Calculated properties

r2SCAN + T-matrix and Boltzmann transport gives Rh on C's site in 4H-SiC (P63mc) (4H polytype, quasi-cubic (k) C site, charge +1, no free-carrier scattering, averaged over directions) (remark: this method missed its lab check on dopants that give free carriers; the defect's scattering is probably a little low; rough, as it's largely extrapolated to long waves) a lattice part of the thermal conductivity at 300 K with 1 × 10²¹ defects per cm³ of 41.2 W/(m K).

PBEsol (partly with r2SCAN force constants) + T-matrix and Boltzmann transport gives the point defect Co_B in cubic BN (F-43m) (1 × 10^20 defects per cm^3, each with charge -1 and 3 unpaired electrons, no phonon scattering by free carriers) (remark: the same calculation in r2SCAN missed its lab check on dopants that give free carriers; the defect's scattering is probably a little low; leaves out scattering by the defect's spin or reorientation) a lattice thermal conductivity at 300 K with defect scattering from force-constant changes only of 502 W/(m K).

r2SCAN + T-matrix and Boltzmann transport predicts that the point defect P_Ga in zinc-blende GaAs (F-43m) (charge state +1, 1 unpaired electron, free-carrier scattering neglected, defect concentration 1 × 10²⁰ cm⁻³) (remark: this method missed its lab check on dopants that give free carriers; leaves out scattering by the defect's spin or reorientation) has a lattice thermal conductivity at 300 K with defect scattering from the mass difference only of 38.0 W/(m K).

HSE06 (partly with r2SCAN force constants) + T-matrix and Boltzmann transport gives the point defect Mg_C in cubic diamond (C) (-2 charge state, 1 × 10²⁰ defects per cm³, excluding phonon scattering by free carriers) (remark: the same calculation in r2SCAN missed its lab check on dopants that give free carriers; from a small supercell, whose images affect the defect strongly) a lattice thermal conductivity at 300 K with a boundary scattering length of 20 nm of 61.8 W/(m K), a lattice thermal conductivity at 300 K with a boundary scattering length of 100 nm of 161 W/(m K) and a lattice thermal conductivity at 300 K with a boundary scattering length of 1000 nm of 323 W/(m K).

PBEsol (partly with r2SCAN force constants) + T-matrix and Boltzmann transport predicts that Nb on Al's site in α-Al2O3 (R-3c) (charge -1, 3 unpaired electrons, no free-carrier scattering, averaged over directions) (remark: the same calculation in r2SCAN missed its lab check on dopants that give free carriers; the defect's scattering is probably a little low; leaves out scattering by the defect's spin or reorientation) has a 300 K lattice thermal conductivity at a defect density of 1E17 cm-3 of 36.4 W/(m K), a lattice thermal conductivity κ_L (300 K, 1e18 defects/cm³) of 36.2 W/(m K), a phonon thermal conductivity at 300 K and a defect density of 1 × 10¹⁹ cm⁻³ of 34.5 W/(m K), a κ_latt(300 K) at a defect concentration of 1×10²⁰ cm⁻³ of 26.0 W/(m K) and a lattice part of the thermal conductivity at 300 K with 1 × 10²¹ defects per cm³ of 12.6 W/(m K).

r2SCAN + T-matrix and Boltzmann transport gives the point defect B_Be in wurtzite BeO (off-centre B configuration, q = -1, n_def = 1 × 10^20 cm^-3, phonon–electron scattering omitted) (remark: this method missed its lab check on dopants that give free carriers; the defect's scattering is probably a little low) a κ_L (⊥ c, 300 K) of 127 W/(m K) and a lattice thermal conductivity along the c axis at 300 K of 147 W/(m K).

HSE06 (partly with r2SCAN force constants) + Boltzmann transport (3- and 4-phonon scattering) predicts that rutile GeO2 (P4_2/mnm) (isotropic average) (remark: not checked against measurements) has a lattice thermal conductivity at 300 K without isotope scattering of 55.6 W/(m K).

r2SCAN + T-matrix and Boltzmann transport predicts that the point defect La_Zn in rhombohedral ZnInGaO4 (R3m) (ordered structure, charge state +1, phonon-carrier scattering neglected, defect concentration 1×10²⁰ cm⁻³, directionally averaged) (remark: this method missed its lab check on dopants that give free carriers; the defect's scattering is probably a little low; the real, disordered material conducts heat much less well) has a lattice thermal conductivity at 300 K with defect scattering from force-constant changes only of 15.6 W/(m K).

HSE06 (partly with r2SCAN force constants) + T-matrix and Boltzmann transport gives N on Sb's site in AlSb (F-43m) (neutral, 1e20 defects/cm³) (remark: the same calculation in r2SCAN missed its lab check) a lattice thermal conductivity at 300 K with a boundary scattering length of 20 nm of 3.94 W/(m K), a lattice thermal conductivity at 300 K with a boundary scattering length of 100 nm of 7.97 W/(m K) and a lattice thermal conductivity at 300 K with a boundary scattering length of 1000 nm of 16.0 W/(m K).

PBEsol (partly with r2SCAN force constants) + T-matrix and Boltzmann transport predicts that Pb on Al's site in wurtzite AlN (P63mc) (charge +1, no free-carrier scattering, averaged over directions) (remark: the same calculation in r2SCAN missed its lab check on dopants that give free carriers; the defect's scattering is probably a little low; from a small supercell, whose images affect the defect strongly) has a 300 K lattice thermal conductivity at a defect density of 1E17 cm-3 of 309 W/(m K), a lattice thermal conductivity κ_L (300 K, 1e18 defects/cm³) of 288 W/(m K), a phonon thermal conductivity at 300 K and a defect density of 1 × 10¹⁹ cm⁻³ of 225 W/(m K), a κ_latt(300 K) at a defect concentration of 1×10²⁰ cm⁻³ of 107 W/(m K) and a lattice part of the thermal conductivity at 300 K with 1 × 10²¹ defects per cm³ of 26.2 W/(m K).

HSE06 (partly with r2SCAN force constants) + T-matrix and Boltzmann transport predicts that the point defect C_Al in zinc-blende AlAs (F-43m) (-1 charge state, 1 × 10²⁰ defects per cm³, excluding phonon scattering by free carriers) (remark: the same calculation in r2SCAN missed its lab check on dopants that give free carriers; from a small supercell, whose images affect the defect strongly; the force constants are rough) has a lattice thermal conductivity at 300 K with defect scattering from the mass difference only of 91.2 W/(m K).

HSE06 (partly with r2SCAN force constants) + T-matrix and Boltzmann transport predicts that the point defect As_In in zinc-blende InP (F-43m) (+2 charge state, 1 × 10²⁰ defects per cm³, excluding phonon scattering by free carriers) (remark: the same calculation in r2SCAN missed its lab check on dopants that give free carriers; the defect's scattering is probably a little low) has a lattice thermal conductivity at 300 K with defect scattering from force-constant changes only of 39.3 W/(m K).